Calculations on Ba2MnO3 (space group C2/c, #15) (face: (0 1 0)) with r²SCAN+U yield a free energy of adsorbed OH of -0.43 eV.

Calculations on ZrCoGe3 (space group Pbcm, #57) with r2SCAN meta-GGA yield a surface energy of the lowest termination of the easiest face of 1.20 J/m² and a work function of the lowest termination of the easiest face of 4.56 eV.

Calculations on Zr4AgN2 (space group Cmcm, #63) with r2SCAN meta-GGA yield an energy of the cheapest swap of two unlike atoms of 3.75 eV.

With r2SCAN meta-GGA, we obtain for a dilute B solute in Ta2VC2 (space group R-3m) a heat of solution of B on C's site of -0.78 eV, a heat of solution of B on C's site at saturation of 0.52 eV and a change of volume by one atom of B on C's site of 1.3 Å³.

With r2SCAN meta-GGA, we obtain for the (0001) surface of V4AlSnC2 (space group P-6m2) an adsorption energy of H by r2SCAN of -0.98 eV, an adsorption energy of CO by r2SCAN of -2.20 eV and an adsorption energy of H less that of CO by r2SCAN of 1.22 eV.

Calculations on Sb4TeS2 (space group R-3m, #166) with optB88-vdW yield a volume of 28.7 Å³ per atom.

Calculations on the layered perovskite Sr2TiO4(001) surface with HSE06, as a correction to r²SCAN yield an ionisation energy by HSE06 of 4.74 eV and an electron affinity by HSE06 of 1.22 eV.

Calculations on Fe7Co24Pd (space group Pm-3m, #221) with r2SCAN meta-GGA yield a volume of 11.2 Å³ per atom.

Calculations on La3Te2S (space group P-3m1, #164) with r2SCAN meta-GGA yield a formation energy of -2.01 eV per atom.

With r2SCAN meta-GGA, we obtain for the neutral oxygen vacancy (V_O) in Ca2TiIrO6 (space group P2_1/c, #14) a change of the net moment by a vacancy of 1.66 μB.

With r2SCAN meta-GGA, we obtain for V16Se15I (space group Cm) a formation energy of -0.97 eV per atom.

Calculations on Ga7OsTa8F48 (space group P1, #1) with r2SCAN meta-GGA yield a volume of 17.1 Å³ per atom.